Simulation summary

PBEsol on HSE06 geometries run on wurtzite AlN, Mg on the Al site neighboring Hf on the Al site (Mg_Al–Hf_Al), q = -1, S = 1/2, approximate Cs symmetry finished: sum of Al atomic spin populations = 0.39 electrons, sum of Hf atomic spin populations = 0.26 electrons, sum of Mg atomic spin populations = 0.00 electrons, sum of N atomic spin populations = 0.35 electrons
r²SCAN on HSE06 geometries run on sapphire (Al2O3), Zr on the Al site neighboring Si on the Al site (Zr_Al–Si_Al), +1 charge state, S = 1/2, symmetry close to C1 (remark: this charge is never the stable one) finished: sum of Al atomic spin populations = 0.04 electrons, sum of O atomic spin populations = 0.26 electrons, sum of Si atomic spin populations = 0.01 electrons, sum of Zr atomic spin populations = 0.68 electrons